{"compound": "(100)-oriented Al2BaS4 surface", "space_group": "No. 125", "system": "film 7.7 angstroms in thickness", "method": "HSE06", "electron affinity χ [eV]": 2.50}
{"compound": "Pd7ZnSb2As2", "space_group": "I4/mmm", "system": "(001) surface, 14.9 Å film", "method": "PBEsol", "WF [eV]": 4.74}
{"compound": "Ca6Se8Y", "space_group": "No. 139", "system": "substitutional tantalum on the calcium site (TaCa), 1/12 substitution", "method": "r2SCAN", "near-Fermi-level density of states (DOS, window half-width ≈ 0.4 eV) [states/eV per atom]": 0.247}
{"compound": "(100)-oriented BaOSZn surface", "space_group": "No. 29", "system": "film 6.2 angstroms in thickness", "method": "r2SCAN", "ionization potential (IP) [eV]": 4.22}
{"compound": "(100)-oriented Ge2Rh2U surface", "space_group": "No. 129", "system": "film 4.1 angstroms in thickness", "method": "mBEEF", "remark": "not the ground state; doubtful", "WF [eV]": 3.92}
{"compound": "(100)-oriented C4MoTi4 surface", "space_group": "No. 87", "system": "film 10.1 angstroms in thickness", "method": "HSE06", "remark": "doubtful: it includes the strain energy of another functional's geometry", "E_surf [J/m2]": 2.74}
{"compound": "MoSe6TaW", "space_group": "No. 8", "system": "two-dimensional structure, 1L", "method": "rVV10", "WF [eV]": 5.38}
{"compound": "Cu2Cr3TaS8", "space_group": "P2/m", "system": "Al substituting for Cr (site 2 of 2), 1 in 6", "method": "PBEsol", "remark": "not the ground state", "near-Fermi-level density of states (DOS, window half-width ≈ 0.4 eV) [states/eV per atom]": 0.319, "spin polarization P close to the Fermi level [%]": 27.17, "total magnetic moment per cell [μB]": 14.59, "maximum spin magnetic moment on a single atom [μB]": 2.636}
{"compound": "Au2Cu3InSn6", "space_group": "P-3m1", "system": "neutral Sn vacancy (site 2 of 3), 36-atom cell, from the pure elements", "method": "HSE06", "remark": "doubtful: it includes the strain energy of another functional's geometry", "formation energy E_f [eV]": 1.02}
{"compound": "GaSe2TeY4", "space_group": "No. 10", "system": "neutral tellurium vacancy (VTe), 32-atom cell, μi = μi(pure element)", "method": "SevenNet-0 (machine-learned potential)", "formation energy E_f [eV]": 3.46}
{"compound": "LuO6ScY2", "space_group": "No. 187", "method": "MACE-MPA-0 (machine-learned potential)", "bulk modulus [GPa]": 147}
{"compound": "SnGe2Si7", "space_group": "Imm2", "system": "neutral Si-on-Sn antisite, 50-atom cell, from the pure elements", "method": "r2SCAN", "formation energy E_f [eV]": -0.44}
{"compound": "MoS8W3", "space_group": "No. 6", "method": "rev-vdW-DF2", "remark": "doubtful", "electron band mass [mₑ]": 0.60}
{"compound": "(010)-oriented Al3Zn surface", "space_group": "No. 12", "system": "film 4.2 angstroms in thickness", "method": "vdW-DF3-opt1", "calculated Eg [eV]": 0.00}
{"compound": "CNNbTi", "space_group": "No. 12", "system": "substitutional tin on the titanium site (SnTi) (next to 5 C and 1 N), 1/12 substitution", "method": "PBEsol", "substitution energy E_sub [eV]": 6.47}
{"compound": "In5Ti2", "space_group": "No. 127", "system": "substitutional hafnium on the titanium site (HfTi), 1/8 substitution", "method": "BLYP", "near-Fermi-level density of states (DOS, window half-width ≈ 0.4 eV) [states/eV per atom]": 0.675}
{"compound": "Zn2Si3O8", "space_group": "C2/m", "system": "Ga substituting for Zn, 1 in 6", "method": "r²SCAN+D3(BJ)-ATM", "substitution energy E_sub [eV]": 1.85}
{"compound": "AlGeLa", "space_group": "No. 194", "system": "substitutional silicon on the aluminum site (SiAl), 1/12 substitution", "method": "r²SCAN-L", "near-Fermi-level density of states (DOS, window half-width ≈ 0.4 eV) [states/eV per atom]": 0.453}
{"compound": "MgZn2", "space_group": "No. 15", "method": "LDA", "calculated Eg [eV]": 0.00, "experiment": "MgZn2 (phase not stated): band gap = 0 eV (metallic, no gap)"}
{"compound": "(100)-oriented Mg5Se4Te surface", "space_group": "No. 119", "system": "film 4.3 angstroms in thickness", "method": "HSE12s", "remark": "doubtful: it includes the strain energy of another functional's geometry", "E_surf [J/m2]": 0.39}
{"compound": "MgZnSe2", "space_group": "P3m1", "method": "r2SCAN", "length of lattice vector a [Å]": 4.101, "unit-cell edge length c [Å]": 6.719}
{"compound": "Co2Ag2Cu3", "space_group": "Cm", "system": "Pd substituting for Ag (next to 4 Ag, 5 Co and 3 Cu), 1 in 10", "method": "HSE06", "remark": "doubtful: it includes the strain energy of another functional's geometry", "substitution energy E_sub [eV]": -1.26}
{"compound": "HgGaAlS3Se", "space_group": "P1", "system": "neutral H interstitial, 35-atom cell", "method": "HSE06", "calculated largest energy gap near the Fermi level [eV]": 2.526, "calculated gap between the highest occupied and lowest unoccupied levels [eV]": 0.000}
{"compound": "NbV5", "space_group": "No. 164", "method": "r2SCAN", "mean atomic volume [Å^3/atom]": 14.1}
{"compound": "(001)-oriented Cu4Pt surface", "space_group": "No. 87", "system": "film 3.7 angstroms in thickness", "method": "PET-OMAD-S (machine-learned potential)", "E_surf [J/m2]": 1.90}
{"compound": "AtBrGe", "space_group": "No. 156", "system": "neutral antisite astatine on the bromine sublattice (AtBr), 27-atom cell, μi = μi(pure element)", "method": "r²SCAN+rVV10", "formation energy E_f [eV]": 0.64}
{"compound": "(110)-oriented AlHfNTi2 surface", "space_group": "No. 63", "system": "film 6.0 angstroms in thickness", "method": "PBEsol", "E_surf [J/m2]": 2.51}
{"compound": "CaCu2F8Sr", "space_group": "No. 82", "system": "substitutional gallium on the copper site (GaCu) (site 2 of 2), 1/8 substitution", "method": "DD-r²SCANH", "calculated gap between the highest occupied and lowest unoccupied levels [eV]": 4.649, "total magnetic moment per cell [μB]": 6, "maximum spin magnetic moment on a single atom [μB]": 0.889}
{"compound": "Ta2Se9", "space_group": "P-1", "system": "neutral Se vacancy (site 7 of 9), 44-atom cell, Ta-rich", "method": "PET-OMat-S (machine-learned potential)", "remark": "doubtful: it includes the strain energy of another functional's geometry", "formation energy E_f [eV]": -0.05}
{"compound": "YbBr2", "space_group": "Pnnm", "system": "(010) surface, 16.9 Å film", "method": "PBEsol", "remark": "4f levels left out", "electron affinity χ [eV]": 2.96}
{"compound": "Al6CuLa2Si4", "space_group": "No. 166", "method": "PET-OMAD-S (machine-learned potential)", "single-crystal elastic constant C44 [GPa]": 46.64, "νH": 0.280, "polycrystalline longitudinal sound velocity [km/s]": 5.683, "aggregate shear-wave velocity VS [km/s]": 3.141, "Debye temperature from elastic constants [K]": 385.1}
{"compound": "Mn2IrN", "space_group": "P-6m2", "system": "(11-20) surface, 4.0 Å film", "method": "LDA", "remark": "doubtful: it includes the strain energy of another functional's geometry", "E_surf [J/m2]": 4.18}